crystal  space group  theory  remark  energy of mixing ΔE_mix (reference states: In4GaSb5 and In4GaAs5, both in space group Imm2) [meV atom⁻¹]
monoclinic In4GaSb2As3  Cm  r2SCAN+D3(BJ)  doubtful: it includes the strain energy of another functional's geometry  10.69